Calculated properties

| crystal | case | theory | remark | result |
|---|---|---|---|---|
| polar orthorhombic (Pca21) HfO2 with Dy on 12.5% of the cation sites and compensating vacancies on 3.12% of the O sites | stress-free, one quasi-random Hf28Dy4O62 cell | r²SCAN+rVV10 | not checked against measurements | mean high-frequency relative permittivity 4.61 |
| gaseous [TiMe4]2 | - | PBE0-D3(BJ) | - | dipole moment of the molecule, μ 1.96 D; HOMO energy, E_HOMO -7.20 eV; theoretical HOMO–LUMO gap 5.43 eV; zero-point vibrational energy 735.4 kJ mol⁻¹; absolute entropy at 298 K (standard state) 613 J/(mol K); strongest IR band position (harmonic) 553 cm⁻¹ |